Calculated properties

crystal  case  method  remark  result
hydroxylated m-HfO2(001) at a bridging OH coverage of 7.6 nm⁻²  surface Hf atom (bonded to 6 O, and to N of the adsorbate; 1.1 Å below the adsorbate-free surface's top heavy atom) beside the adsorbed product of the step O-Hf(C5H5)(NMe2)2* + H2O → O-Hf(C5H5)(NMe2)(OH)* + HNMe2 (earlier: HfCp(NMe2)3 binds at O-H and loses NMe2 as HNMe2), at a coverage of 0.95/nm²  PBEsol ΔSCF on r2SCAN+rVV10 geometries  its lab check passed, but had no case like this; the product may have lower forms; less sure for a transition metal in a compound  hafnium 4f7/2 core-electron binding energy shift (ΔCEBE) from the same level in the substrate 0.13 eV
NH/TiN(111) (1 ML, bulk-continuation N sites)  Hf atom (bonded to 4 Br, and to 3 N of the surface) of intact adsorbed HfBr4, at a coverage of 1.08/nm²  RPBE ΔSCF on r2SCAN+rVV10 geometries  not checked against measurements; an idealized termination; less sure for a transition metal in a compound  Hf 4f7/2 BE shift from Hf with 4 bonded Br neighbors in HfBr4 vapor (WF of the adsorbate-free surface added) -4.72 eV